Simulation summary

Compound & Space group & Case & Functional & Result \\
\hline
Zr3O & P6322 & - & r2SCAN meta-GGA & magnetic moment 0.00 μB/atom \\
La$_{3}$Si (0 1 0) surface & Pnma & - & DFT (PBEsol) & specific surface energy 0.93 J/m^2 \\
cobalt monoboride & Pnma & neutral boron vacancy defect & r2SCAN meta-GGA & vacancy formation energy of the most electronegative element 1.65 eV; vacancy-induced change in total magnetic moment 0.06 μB \\
Mo$_{11}$RhSi$_{24}$ & P1 & - & r2SCANh & D$_{calc}$ 6.40 g/cm3; energy above the convex hull of competing phases 93 meV/atom \\
Hf2CuSi2 & C2/m & (20-1) surface & r2SCAN meta-GGA & specific surface energy 1.88 J/m^2 \\
Sr2YRuO6 & P21/c & - & r2SCAN meta-GGA & modulus of rigidity 72 GPa; Young's modulus 186 GPa \\
La$_{4}$Ag$_{3}$Ga & P4/mmm & - & r2SCAN meta-GGA & D$_{calc}$ 7.15 g/cm3; energy above the convex hull of competing phases 18 meV/atom; cohesive energy per atom 3.75 eV/atom; Fermi-level density of states 0.70 per eV per atom \\
NaLaOsH$_{6}$ & F$\bar{4}$3m & - & DD-r2SCANH with spin-orbit coupling & smallest vertical gap relative to the band gap E$_{g}$, both from DD-r2SCANH 0.26 eV \\